Computed values

With r²SCAN, we obtain for CaMg2Rh (Pnma) a ΔH$_f$ of -0.4 eV/atom. With r²SCAN, we obtain for the (100) facet of NiPd$_2$Pt$_2$Fe$_4$ (C2/m, No. 12) (16.1 Å film) a calculated band-gap energy of 0.0 eV.